As measured, AlAs (F-43m) has a formation enthalpy of -116.3 kJ/mol (zincblende, 300 K).
Q: What does HSEsol give for B3 AlAs?
A: The energy of formation is -0.61 eV per atom.

Q: What does r2SCAN+U+rVV10 give for W2Br3Cl3 (Pmma)?
A: The density is 5.36 g/cm³ and the energy above competing phases is 23 meV/atom.

Q: What does GGA-PBE give for monoclinic Cr₂F₅ (C2/c)?
A: The net moment is 0.00 μB per atom.

Q: What does r²SCAN give for orthorhombic SnNi₆Sb (Pmm2)?
A: The net moment is 0.00 μB per atom.

Q: What does GGA-PBE give for Ca3Tm2S5 (R-3m)?
A: The shear modulus is 48 GPa and the Young's modulus is 118 GPa.

Q: What does DD-RSH-CAM with spin-orbit coupling give for monoclinic TaLa₂SbO₈ (P2)?
A: The calculated band gap is 6.48 eV.

In the lab, TeI (C2/m) shows a density of 5.56 g/cm³ (β, single crystal, X-ray density, X-ray diffraction).
Q: What does r2SCAN+D4 give for β-TeI (C2/m)?
A: The density is 5.32 g/cm³ and the energy above competing phases is -1 meV/atom.

Q: What does PBE0 give for orthorhombic Mn₂LiF₅ (Cmcm)?
A: The band gap by PBE0 is 5.69 eV.

Q: What does r²SCAN give for monoclinic BeSr₂N₂ (C2/m)?
A: The density is 3.97 g/cm³, the energy above competing phases is 100 meV/atom and the cohesive energy is 4.28 eV/atom.

Q: What does r²SCAN give for rhombohedral Ta₃Sc₆N₇ (R-3m)?
A: The volume is 12.2 Å³ per atom.

Q: What does GGA-PBE give for tetragonal Au₃SrSi (I4mm) (spin polarisation off)?
A: The energy of formation is -0.56 eV per atom.

Task: estimate the HSE result for CsFe(CO3)2 (R-3).
Answer: largest atomic moment 4.10 μB, magnetisation 0.00 T and lead of parallel spins over the best other order -16 meV per magnetic atom